DFT results

Within LAK on r2SCAN geometries, an In atom (bonded to 4 O and 1 H; to 5 O without the defect; 2.34 Å from the defect) at an O vacancy holding one H (charge +1; as H on metal; the missing O was bonded to 1 In, 1 Ga and 1 Zn; nearest metals Ga at 1.7 Å, Zn at 2.1 Å, In at 2.3 Å, Zn at 2.8 Å and Zn at 3.0 Å) in am-InGaZnO₄ (remark: such values missed their lab check, which had only other elements; a learned potential made the glass; the sign means little, as η is near 1) is found to have a ¹¹⁵In quadrupolar coupling constant C_Q of -358 MHz. Within LAK on r2SCAN geometries, an In atom (bonded to 6 O; 2.78 Å from the defect) at interstitial H (charge -1; as a hydroxyl; nearest metals In at 2.5 Å, In at 2.6 Å, In at 2.7 Å, Zn at 2.8 Å and In at 2.8 Å) in amorphous indium gallium zinc oxide with an atomic ratio of In:Ga:Zn = 3:1:1 (remark: such values missed their lab check, which had only other elements; a learned potential made the glass; metals trap two of the electrons, and in HSE06 such forms are almost never as stable as charge +1; includes a lasting rearrangement of the glass) is found to have a ¹¹⁵In quadrupolar coupling constant C_Q of -240 MHz.